Calculations on the Ni₃Cu (110) surface (P4/mmm) (8.7-Å-thick slab) with DFT (r2SCAN) yield a specific surface energy of 2.39 J m⁻².
Calculations on the BaPb₃ (0001) surface (R3̄m) (14.3-Å-thick slab) with MACE-MPA-0 (machine-learned potential) yield a specific surface energy of 0.31 J m⁻².
With DFT-PBEsol, we obtain for the Mg₄RhCu (100) surface (I422) (9.5-Å-thick slab) a specific surface energy of 1.37 J m⁻².
Calculations on the (100) surface of TaSi2C3 (I-4m2) (4.8 Å film) with PET-OMAD-S (machine-learned potential) yield a specific surface energy of 2.13 J m⁻².
Calculations on the (100) surface of CaCo2SiP (I4mm) (3.8 Å film) with MACE-MPA-0 (machine-learned potential) yield a specific surface energy of 1.52 J m⁻².
Calculations on the GdCu₂Ge₂ (100) surface (I4/mmm) (6.0-Å-thick slab) with DFT (r2SCAN) (remark: doubtful: it includes the strain energy of another functional's geometry) yield a specific surface energy of 1.52 J m⁻².
Calculations on the WRu₃CoSi₅ (110) surface (P4mm) (4.1-Å-thick slab) with hybrid DFT (HSE06) (remark: doubtful: it includes the strain energy of another functional's geometry) yield a specific surface energy of 1.64 J m⁻².
Calculations on the NiCu₅ (101̄0) surface (P3̄m1) (8.7-Å-thick slab) with r2SCAN+rVV10 (remark: doubtful: it includes the strain energy of another functional's geometry) yield a specific surface energy of 2.24 J m⁻².
Calculations on the (001) face of hafnium monoboride (HfB) (Cmcm) (11.2-Å-thick slab) with DFT (r2SCAN) yield a specific surface energy of 2.82 J m⁻².
With DFT-PBEsol, we obtain for the (112̄0) face of diyttrium carbide (Y₂C) (P3̄m1) (8.9-Å-thick slab) a specific surface energy of 1.33 J m⁻².
With DFT-PBEsol, we obtain for the In₂VO₅ (010) surface (Cmcm) (10.7-Å-thick slab) (remark: doubtful) a specific surface energy of 0.83 J m⁻².
Calculations on the IrPTe (001) surface (P2₁3) (6.0-Å-thick slab) with hybrid DFT (HSE06) yield a specific surface energy of 1.18 J m⁻².
With r2SCAN+SOC, we obtain for the HgTl₄S₂ (100) surface (P1̄) (3.9-Å-thick slab) (remark: doubtful: it includes the strain energy of another functional's geometry) a specific surface energy of 0.21 J m⁻².
With r2SCAN+rVV10, we obtain for the SrGaP (100) surface (Pnma) (10.8-Å-thick slab) a specific surface energy of 1.13 J m⁻².
With hybrid DFT (HSE06), we obtain for the (101) surface of Ba2Ag (I4/mmm) (11.7 Å film) (remark: doubtful: it includes the strain energy of another functional's geometry) a specific surface energy of 0.50 J m⁻².
Calculations on the YTi₂Ru₃ (110) surface (P4/mmm) (6.6-Å-thick slab) with MACE-MPA-0 (machine-learned potential) yield a specific surface energy of 1.83 J m⁻².
Calculations on the SrNi₄P₂ (001) surface (P4₂/mnm) (8.7-Å-thick slab) with hybrid DFT (HSE06) (remark: doubtful: it includes the strain energy of another functional's geometry) yield a specific surface energy of 1.35 J m⁻².
With PET-MAD-S 1.6 (machine-learned potential), we obtain for the (010) surface of MgZnSe2 (Pmc21) (14.2 Å film) a specific surface energy of 0.53 J m⁻².
With DFT-PBEsol, we obtain for the Y₂LuScO₆ (010) surface (P2₁/c) (5.5-Å-thick slab) a specific surface energy of 1.39 J m⁻².
With hybrid DFT (HSE06), we obtain for the CaZnP (001) surface (C2/m) (18.8-Å-thick slab) a specific surface energy of 0.52 J m⁻².
Calculations on the Au₅In₂ (001) surface (C2/c) (11.3-Å-thick slab) with DFT (r2SCAN) (remark: doubtful: it includes the strain energy of another functional's geometry) yield a specific surface energy of 0.80 J m⁻².
With DFT-PBEsol, we obtain for the (100) surface of Zr2Co2Al (P4/mbm) (6.9 Å film) a specific surface energy of 2.25 J m⁻².
With hybrid DFT (HSE06), we obtain for the Pd₄P (001) surface (I4₁/a) (5.6-Å-thick slab) (remark: doubtful: it includes the strain energy of another functional's geometry) a specific surface energy of 1.40 J m⁻².
Calculations on the Ca₂IrZn₆ (0001) surface (P3̄m1) (17.9-Å-thick slab) with DFT-PBEsol yield a specific surface energy of 1.06 J m⁻².
Calculations on the FeIr₅ (010) surface (Cm) (6.8-Å-thick slab) with hybrid DFT (HSE06) (remark: doubtful: it includes the strain energy of another functional's geometry) yield a specific surface energy of 2.98 J m⁻².
Calculations on the Zr₅MoRh₄ (110) surface (P4/mmm) (4.7-Å-thick slab) with rMS-RPBEl (remark: doubtful: it includes the strain energy of another functional's geometry) yield a specific surface energy of 1.63 J m⁻².
With DFT (r2SCAN), we obtain for the LiVSi₂O₆ (001) surface (C2/c) (7.4-Å-thick slab) a specific surface energy of 1.50 J m⁻².
Calculations on the (100) surface of Bi3Sb2Te2 (C2/m) (14.4 Å film) with SevenNet-0 (machine-learned potential) yield a specific surface energy of 0.09 J m⁻².
With BEEF-vdW, we obtain for the CaY₂O₂ (100) surface (I4/mmm) (9.7-Å-thick slab) (remark: doubtful: it includes the strain energy of another functional's geometry) a specific surface energy of 0.74 J m⁻².
With hybrid DFT (HSE06), we obtain for the B₂PAs (110) surface (I4̄2d) (9.8-Å-thick slab) a specific surface energy of 1.89 J m⁻².
With HSEsol+SOC, we obtain for the NaOsO₃ (100) surface (Pnma) (5.4-Å-thick slab) (remark: doubtful: it includes the strain energy of another functional's geometry) a specific surface energy of 1.21 J m⁻².
Calculations on the MnPt₆Ni₅ (001) surface (P2/m) (19.4-Å-thick slab) with MACE-MPA-0 (machine-learned potential) yield a specific surface energy of 1.67 J m⁻².